Computed values

Formula & Symmetry & System & Method & Remark & Result \\
\hline
α-quartz SiO2 & - & uniaxial ε_[0001] = +2.25%, ε_⊥ = 0 & BKS (force field) & - & E(ε) − E(0) 2.064 meV/atom; uniaxial stress (tension positive) 2.255 GPa \\
ScGe2SbS5 & - & two-dimensional (2D) nanosheet, +2% uniaxial strain along the shortest lattice vector, other dimensions fixed & CHGNet 0.3.0 (machine-learned potential) & - & E(ε) − E(0) -2.082 meV/atom; uniaxial membrane stress (negative in compression) 0.608 N/m \\
CsCl-type RbI & - & (001) in-plane biaxial strain of +2%, no out-of-plane cell relaxation & DFT (PBE) & - & E(ε) − E(0) 3.622 meV/atom; mean biaxial stress (tension positive) 0.589 GPa \\
CoGa3 & P4_2/mnm, tetragonal & uniaxial ε_[100] = +2%, ε_⊥ = 0 & SevenNet-l3i5 (machine-learned potential) & - & E(ε) − E(0) 2.786 meV/atom; uniaxial stress (tension positive) 2.744 GPa \\
V2TaNbO8 & C2/m, monoclinic & ε_biax = +3% in the (100) plane & DFT-LDA & doubtful & E(ε) − E(0) 14.72 meV/atom \\
TiSnS3Se & P3m1, trigonal & ε_biax = +1.6% in the (0001) plane & PBE+D3(BJ) & - & E(ε) − E(0) 4.511 meV/atom; mean biaxial stress (tension positive) 2.037 GPa \\
SiCl3 & C2/m & +4.5% shear strain between [010] and [100] & rev-vdW-DF2 & - & E(ε) − E(0) 1.149 meV/atom; shear stress σ_s 0.289 GPa \\
alpha-LiAlO2 & R-3m, rhombohedral & uniaxial strain ε = +2.4% along [1-100] & vdW-DF-C09 & - & E(ε) − E(0) 5.204 meV/atom; uniaxial stress (tension positive) 8.274 GPa \\